Task: estimate the DFT-LDA result for the (0001) ScAu$_3$ surface (P6$_3$/mmc) (d$_{slab}$ = 4.8 Å).
Answer: work function 4.85 eV

Q: What does GGA-PBEsol give for Zr$_2$NiZnAl$_2$ (C2/m)?
A: The energy of formation is -0.44 eV/atom.

Q: What does r2SCAN meta-GGA give for a nanosheet of niobium diselenide (in-plane strain ε$_{xx}$ = ε$_{yy}$ = -0.75%)?
A: The work function is 5.60 eV.

Task: estimate the GGA-PBE result for the (010) surface of PdPtTe2 (P21/m) (8.0 Å film).
Answer: work function 4.58 eV